Calculated properties

α-PbO2-type TiO2 with 1 Sb for Ti and 1 N for O in 16 formula units, lowest arrangement found, stress-free, space group P1 by r²SCAN+rVV10 (remark: not checked against measurements; the α-PbO2-type cell's phonons weren't tested) => mean bond distance around Ti 1.944 Å, effective number of neighbours coordinating titanium 5.5, mean bond distance around Sb 1.995 Å, effective number of neighbours coordinating antimony 6